transition-state theory on rev-vdW-DF2//r²SCAN+rVV10 predicts that the reaction O-H* + Hf(OiPr)4 → O-Hf(OiPr)3* + iPrOH (Hf(OiPr)4 = tetraisopropoxohafnium) at a full inhibitor layer of (dimethylamino)trimethylsilane (bound by SiMe3(NMe2) + H* → SiC3H9* + C2H7N; 2.8 per nm²), less one molecule per cell, on OH-terminated amorphous SiO2 (4.1 OH nm⁻²) (surface cell area 1.45 nm², p = 10 Pa) (remark: not checked against measurements; crowded by its periodic images; from a constrained structure, not a true saddle; one patch of a glass that a learned potential made; the slab has a lower form; with estimated vibrations) has an Arrhenius activation energy referenced to the adsorbed state at 250 °C of 0.22 eV and a log k (base 10, k in s⁻¹) for the surface reaction from the adsorbed state at 250 °C of 8.7.
transition-state theory on ωB97M-V//r²SCAN+rVV10 predicts that the reaction Ru(chd)(CO)2* + H2 → Ru(chd)(CO)2(H2) (which leaves the surface) on amorphous Si3N4 with 4.3 NH2 and 4.3 NH per nm², carrying the product of Ru(chd)(CO)3 → Ru(chd)(CO)2* + CO (surface cell area 1.16 nm², p = 10 Pa) (remark: not checked against measurements; its edge-sharing tetrahedra may be unusually reactive; one patch of a glass that a learned potential made; the slab has a lower form) has an Arrhenius activation energy referenced to the adsorbed state at 250 °C of 0.85 eV, a log k (base 10, k in s⁻¹) for the surface reaction from the adsorbed state at 250 °C of 4.3, a log10 of the backward rate constant (s⁻¹) at 250 °C of 7.8, a −kB d ln k_des/d(1/T) of the gaseous product at 250 °C of 0.61 eV, a log10 k_des (k_des in s⁻¹) for the gaseous product at 250 °C of 11.9 and a log10 of the reaction probability at 250 °C of -7.5.
transition-state theory on r²SCAN+rVV10 predicts that the reaction Ru(EtCp)2 → C14H17Ru* + H* (by C-H scission, on the surface's metal atoms; Ru(EtCp)2 = bis(ethylcyclopentadienyl)ruthenium) at a full inhibitor layer of 1,2,4-triazole (bound by triazole → C2H2N3* + ½ H2; 5.6 per nm²) on TiN(100) (clean surface) (surface cell area 1.78 nm², p = 10 Pa) (remark: not checked against measurements; from a constrained structure, not a true saddle; with estimated vibrations) has an Arrhenius activation energy referenced to the adsorbed state at 250 °C of 3.60 eV, a log10(A / s⁻¹) for the reaction from the adsorbed state at 250 °C of 13.5, a log k (base 10, k in s⁻¹) for the surface reaction from the adsorbed state at 250 °C of -21.1 and a log10 of the reaction probability at 250 °C of -30.8.
transition-state theory on rev-vdW-DF2//r²SCAN+rVV10 gives the reaction Hf(NMe2)4 → C8H23HfN4* + H* (by C-H scission; Hf(NMe2)4 = tetrakis(dimethylamido)hafnium) at a full inhibitor layer of hexanethiol (bound by HexSH → C6H13S* + ½ H2; 6.1 per nm²) on bare W(110) surface (surface cell area 1.48 nm², p = 10 Pa) (remark: not checked against measurements; from a constrained structure, not a true saddle; the inhibitors move aside, over an unknown barrier; with estimated vibrations) an Arrhenius activation energy referenced to the adsorbed state at 250 °C of 10.87 eV, a log k (base 10, k in s⁻¹) for the surface reaction from the adsorbed state at 250 °C of -96.2 and a log10 of the reaction probability at 250 °C of -113.2.
transition-state theory on r²SCAN+rVV10 gives the reaction C3H9OSi* + H2 → C3H10OSi + H* at a full inhibitor layer of (dimethylamino)trimethylsilane (bound by SiMe3(NMe2) + H* → SiC3H9* + C2H7N; 2.7 per nm²) on OH-terminated amorphous Al2O3 (7.2 OH nm⁻²) (surface cell area 1.11 nm², p = 10 Pa) (remark: this method missed its lab check on layers' densities and losses; one patch of a glass that a learned potential made; the slab has a lower form) an Arrhenius activation energy referenced to the adsorbed state at 250 °C of 1.98 eV, a log10(A / s⁻¹) for the reaction from the adsorbed state at 250 °C of 10.2, a log k (base 10, k in s⁻¹) for the surface reaction from the adsorbed state at 250 °C of -8.9, a log10 of the backward rate constant (s⁻¹) at 250 °C of 10.9 and a log10 of the reaction probability at 250 °C of -21.4.
transition-state theory on r²SCAN+rVV10 predicts that the reaction HfCl4 → HfCl3* + Cl* at a full inhibitor layer of aniline (bound by aniline → C6H6N* + ½ H2; 1.9 per nm²) on bare Ru(0001) surface (surface cell area 1.57 nm², p = 10 Pa) (remark: not checked against measurements; with estimated vibrations) has an Arrhenius activation energy referenced to the adsorbed state at 250 °C of 0.05 eV, a log10(A / s⁻¹) for the reaction from the adsorbed state at 250 °C of 13.1, a log k (base 10, k in s⁻¹) for the surface reaction from the adsorbed state at 250 °C of 12.7, a log10 of the backward rate constant (s⁻¹) at 250 °C of 10.0 and a log10 of the forward turnover frequency in s⁻¹ at 250 °C, neglecting the reverse reaction of 4.1.
transition-state theory on rev-vdW-DF2//r²SCAN+rVV10 gives the reaction O-H* + Hf(NMe2)4 → O-Hf(NMe2)3* + HNMe2 (Hf(NMe2)4 = tetrakis(dimethylamido)hafnium) at a full inhibitor layer of (diethylamino)trimethylsilane (bound by SiMe3(NEt2) + H* → SiC3H9* + C4H11N; 2.5 per nm²) on OH-terminated amorphous HfO2 (6.7 OH nm⁻²) (surface cell area 1.19 nm², p = 10 Pa) (remark: not checked against measurements; one patch of a glass that a learned potential made; the top may be a constrained point on the way into the layer; with estimated vibrations) an Arrhenius activation energy referenced to the adsorbed state at 250 °C of 1.53 eV, a log k (base 10, k in s⁻¹) for the surface reaction from the adsorbed state at 250 °C of -4.9 and a log10 of the reaction probability at 250 °C of -18.1.
transition-state theory on optB88-vdW//r²SCAN+rVV10 predicts that the reaction Hhfac → C5HF6O2* + H* (by C-H scission; Hhfac = hexafluoroacetylacetone (enol)) on bare Mo(110) surface (surface cell area 1.12 nm², p = 10 Pa) (remark: r2SCAN+rVV10 missed its lab check on sticking probabilities) has an Arrhenius activation energy referenced to the adsorbed state at 250 °C of 0.58 eV, a log k (base 10, k in s⁻¹) for the surface reaction from the adsorbed state at 250 °C of 7.9, a log10 of the backward rate constant (s⁻¹) at 250 °C of 4.1 and a log10 of the reaction probability at 250 °C of 0.0.
transition-state theory on r²SCAN+rVV10 gives the reaction Cl* + aniline → NHPh* + HCl on Cl-passivated Si(100)-2×1 with each dimer atom bonded to one Cl (surface cell area 1.18 nm², p = 10 Pa) (remark: this method missed its lab check on sticking probabilities; the saddle may be that of another motion) an Arrhenius activation energy referenced to the adsorbed state at 250 °C of 0.76 eV, a log10(A / s⁻¹) for the reaction from the adsorbed state at 250 °C of 11.0, a log k (base 10, k in s⁻¹) for the surface reaction from the adsorbed state at 250 °C of 3.7, a log10 of the backward rate constant (s⁻¹) at 250 °C of 6.8 and a log10 of the reaction probability at 250 °C of -9.9.
transition-state theory on rev-vdW-DF2//r²SCAN+rVV10 predicts that the reaction [C4H10O3P]* + Ru(tmm)(CO)3 → [C4H10O3P]Ru(tmm)(CO)2* + CO (Ru(tmm)(CO)3 = tricarbonyl(trimethylenemethane)ruthenium) at a full inhibitor layer of butylphosphonic acid (bound by BuPO3H2 → PC4H10O3* + ½ H2; 5.4 per nm²), less one molecule per cell, on bare Cu(111) surface (surface cell area 1.48 nm², p = 10 Pa) (remark: not checked against measurements; from a constrained structure, not a true saddle; the products lie above the transition state; the reference layer relaxed to a lower form; the top may be a constrained point on the way into the layer; with estimated vibrations) has an Arrhenius activation energy referenced to the adsorbed state at 250 °C of 3.16 eV, a log k (base 10, k in s⁻¹) for the surface reaction from the adsorbed state at 250 °C of -18.4 and a log10 of the reaction probability at 250 °C of -36.5.